Computed values

indium gallium aluminum antimonide InGa$_3$AlSb$_5$ (space group R3m, No. 160)
functional: PBE
C$_{44}$: 23.12 GPa
ν (Hill average): 0.256
empirically estimated Vickers hardness: 3.817 GPa
longitudinal wave velocity of the polycrystalline aggregate: 3.895 km s⁻¹
polycrystalline shear wave velocity: 2.230 km s⁻¹
Debye temperature from elastic constants: 233.9 K

Cu (copper)
functional: PBEsol
C$_{44}$: 92.27 GPa
experiment: C44 = 75 GPa (cubic, single crystal, 298 K)

sodium cadmium phosphide NaCdP (space group P6$_3$mc, No. 186)
functional: PBEsol
C$_{44}$: 6.78 GPa
ν (Hill average): 0.287
longitudinal wave velocity of the polycrystalline aggregate: 3.837 km s⁻¹
polycrystalline shear wave velocity: 2.098 km s⁻¹
Debye temperature from elastic constants: 238.1 K

CuInHfTiO6 (space group R3)
functional: SevenNet-l3i5 (machine-learned potential)
C$_{44}$: 34.30 GPa
ν (Hill average): 0.339
longitudinal wave velocity of the polycrystalline aggregate: 5.257 km s⁻¹
polycrystalline shear wave velocity: 2.593 km s⁻¹
Debye temperature from elastic constants: 376.7 K

molybdenum zirconium niobium nitride Mo$_3$ZrNb$_2$N$_6$ (space group P3m1, No. 156)
functional: PET-OMat-S (machine-learned potential)
C$_{44}$: 145.0 GPa
ν (Hill average): 0.386
longitudinal wave velocity of the polycrystalline aggregate: 6.514 km s⁻¹
polycrystalline shear wave velocity: 2.808 km s⁻¹
Debye temperature from elastic constants: 426.3 K

CuAu-ordered InGaP$_2$
functional: SevenNet-0 (machine-learned potential)
C$_{44}$: 30.88 GPa
ν (Hill average): 0.313
empirically estimated Vickers hardness: 4.238 GPa
longitudinal wave velocity of the polycrystalline aggregate: 4.863 km s⁻¹
polycrystalline shear wave velocity: 2.538 km s⁻¹
Debye temperature from elastic constants: 295.2 K

hafnium tungsten nitride HfWN$_2$ (space group P3m1, No. 156)
functional: SevenNet-0 (machine-learned potential)
C$_{44}$: 80.21 GPa
ν (Hill average): 0.355
longitudinal wave velocity of the polycrystalline aggregate: 5.647 km s⁻¹
polycrystalline shear wave velocity: 2.675 km s⁻¹
Debye temperature from elastic constants: 405.8 K

yttrium aluminum indium nitride YAlInN$_3$ (space group P3m1, No. 156)
functional: MACE-MPA-0 (machine-learned potential)
C$_{44}$: 68.11 GPa
ν (Hill average): 0.320
longitudinal wave velocity of the polycrystalline aggregate: 6.413 km s⁻¹
polycrystalline shear wave velocity: 3.301 km s⁻¹
Debye temperature from elastic constants: 479.5 K

intermetallic Y$_3$In$_2$Ga$_3$ (space group P$\bar{6}$m2, No. 187)
functional: PET-OMat-S (machine-learned potential)
C$_{44}$: 28.94 GPa

TaMo2 (space group P-3m1)
functional: EAM (force field)
C$_{44}$: 99.26 GPa
ν (Hill average): 0.315
longitudinal wave velocity of the polycrystalline aggregate: 5.498 km s⁻¹
polycrystalline shear wave velocity: 2.856 km s⁻¹
Debye temperature from elastic constants: 375.4 K

HfSiC$_2$ (space group P$\bar{4}$m2, No. 115)
functional: r²SCAN+rVV10
C$_{44}$: 26.74 GPa
ν (Hill average): 0.380
longitudinal wave velocity of the polycrystalline aggregate: 5.759 km s⁻¹
polycrystalline shear wave velocity: 2.538 km s⁻¹
Debye temperature from elastic constants: 362.8 K

Na$_6$S$_5$O (space group P3, No. 143)
functional: MACE-MPA-0 (machine-learned potential)
C$_{44}$: 9.32 GPa

intermetallic FeCoPtNi$_5$ (space group P4/mmm, No. 123)
functional: PET-OMat-S (machine-learned potential)
C$_{44}$: 127.1 GPa

Sc5InN6 (space group P4/mmm)
functional: PBEsol
C$_{44}$: 150.3 GPa
ν (Hill average): 0.212
longitudinal wave velocity of the polycrystalline aggregate: 8.857 km s⁻¹
polycrystalline shear wave velocity: 5.356 km s⁻¹
Debye temperature from elastic constants: 782.2 K

Hg$_3$Zn$_3$S$_5$Se (space group P3m1, No. 156)
functional: MACE-MPA-0+D3(BJ) (machine-learned potential)
C$_{44}$: 14.39 GPa

titanium cobalt nickel silicide TiCoNiSi$_3$ (space group R3m, No. 160)
functional: PET-OMat-S (machine-learned potential)
C$_{44}$: 65.80 GPa
ν (Hill average): 0.325
longitudinal wave velocity of the polycrystalline aggregate: 6.792 km s⁻¹
polycrystalline shear wave velocity: 3.460 km s⁻¹
Debye temperature from elastic constants: 481.5 K

Ta2Nb2CN3 (space group P4/mmm)
functional: PET-OMat-S (machine-learned potential)
C$_{44}$: 53.24 GPa
ν (Hill average): 0.351
longitudinal wave velocity of the polycrystalline aggregate: 6.146 km s⁻¹
polycrystalline shear wave velocity: 2.942 km s⁻¹
Debye temperature from elastic constants: 442.6 K

ErBi$_2$O$_4$Cl (space group P4/mmm, No. 123)
functional: MACE-MPA-0 (machine-learned potential)
C$_{44}$: 13.43 GPa
ν (Hill average): 0.306
longitudinal wave velocity of the polycrystalline aggregate: 3.642 km s⁻¹
polycrystalline shear wave velocity: 1.924 km s⁻¹
Debye temperature from elastic constants: 248.6 K

SrSc$_2$B$_2$O$_7$ (space group R32, No. 155)
functional: MACE-MPA-0+D3(BJ) (machine-learned potential)
C$_{44}$: 7.35 GPa
ν (Hill average): 0.389

CdHg3Zn2S6 (space group P3m1)
functional: PET-MAD-S 1.6 (machine-learned potential)
C$_{44}$: 16.16 GPa
ν (Hill average): 0.365
longitudinal wave velocity of the polycrystalline aggregate: 3.741 km s⁻¹
polycrystalline shear wave velocity: 1.722 km s⁻¹
Debye temperature from elastic constants: 201.1 K

Hg$_6$S$_2$Se$_3$Te (space group P3m1, No. 156)
functional: Stillinger-Weber (force field)
C$_{44}$: 17.36 GPa
ν (Hill average): 0.346
longitudinal wave velocity of the polycrystalline aggregate: 3.101 km s⁻¹
polycrystalline shear wave velocity: 1.504 km s⁻¹
Debye temperature from elastic constants: 165.9 K

TiPd3Al2 (space group P-3m1)
functional: PET-OMat-S (machine-learned potential)
C$_{44}$: 37.11 GPa

Cd$_5$S$_3$Se$_2$ (space group I$\bar{4}$m2, No. 119)
functional: PET-OMat-S (machine-learned potential)
C$_{44}$: 24.12 GPa
ν (Hill average): 0.347
longitudinal wave velocity of the polycrystalline aggregate: 3.830 km s⁻¹
polycrystalline shear wave velocity: 1.852 km s⁻¹
Debye temperature from elastic constants: 205.1 K

NbC (niobium monocarbide) (space group Fm$\bar{3}$m, No. 225), constrained to the HfC lattice
functional: PBE
C$_{44}$: 148.4 GPa
ν (Hill average): 0.168
longitudinal wave velocity of the polycrystalline aggregate: 7.387 km s⁻¹
polycrystalline shear wave velocity: 4.666 km s⁻¹
Debye temperature from elastic constants: 656.4 K
experiment: unstrained NbC (Fm-3m): Debye temperature = 761 K (calorimetric, per gram-atom basis, average or preferred value, low-temperature heat capacity); unstrained NbC (fcc, Fm-3m): Poisson's ratio = 0.21; unstrained NbC (rock salt, Fm-3m): C44 = 150 GPa (single crystal)

GaB$_6$P$_7$ (space group R3m, No. 160)
functional: MACE-MPA-0 (machine-learned potential)
C$_{44}$: 62.61 GPa

CoPt2Ni (space group R-3m)
functional: PET-OMat-S (machine-learned potential)
C$_{44}$: 77.88 GPa
ν (Hill average): 0.300
longitudinal wave velocity of the polycrystalline aggregate: 4.584 km s⁻¹
polycrystalline shear wave velocity: 2.449 km s⁻¹
Debye temperature from elastic constants: 341.9 K

intermetallic Pt$_2$LiIn (space group P4/mmm, No. 123)
functional: MACE-MPA-0 (machine-learned potential)
C$_{44}$: 60.59 GPa
ν (Hill average): 0.310
longitudinal wave velocity of the polycrystalline aggregate: 3.852 km s⁻¹
polycrystalline shear wave velocity: 2.021 km s⁻¹
Debye temperature from elastic constants: 267.2 K

hafnium niobium oxide Hf$_2$NbO$_6$ (space group P$\bar{3}$m1, No. 164)
functional: MACE-MPA-0 (machine-learned potential)
C$_{44}$: 166.7 GPa
ν (Hill average): 0.334
longitudinal wave velocity of the polycrystalline aggregate: 6.602 km s⁻¹
polycrystalline shear wave velocity: 3.293 km s⁻¹
Debye temperature from elastic constants: 497.6 K

AgCuSn (space group I4/mmm)
functional: PET-OMat-S (machine-learned potential)
C$_{44}$: 21.44 GPa
ν (Hill average): 0.372
longitudinal wave velocity of the polycrystalline aggregate: 3.607 km s⁻¹
polycrystalline shear wave velocity: 1.631 km s⁻¹
Debye temperature from elastic constants: 207.0 K

intermetallic PtAg$_3$ (space group Pm$\bar{3}$m, No. 221)
functional: PBEsol
C$_{44}$: 62.09 GPa
ν (Hill average): 0.378
longitudinal wave velocity of the polycrystalline aggregate: 3.938 km s⁻¹
polycrystalline shear wave velocity: 1.742 km s⁻¹
Debye temperature from elastic constants: 231.8 K

hafnium chromium nitride Hf$_5$CrN$_6$ (space group P4/mmm, No. 123)
functional: MACE-MPA-0 (machine-learned potential)
C$_{44}$: 85.01 GPa
ν (Hill average): 0.317
longitudinal wave velocity of the polycrystalline aggregate: 5.765 km s⁻¹
polycrystalline shear wave velocity: 2.982 km s⁻¹
Debye temperature from elastic constants: 443.0 K

PbMgSSe (space group P4/mmm, No. 123)
functional: PBEsol
C$_{44}$: 23.63 GPa
ν (Hill average): 0.258
longitudinal wave velocity of the polycrystalline aggregate: 4.213 km s⁻¹
polycrystalline shear wave velocity: 2.405 km s⁻¹
Debye temperature from elastic constants: 276.8 K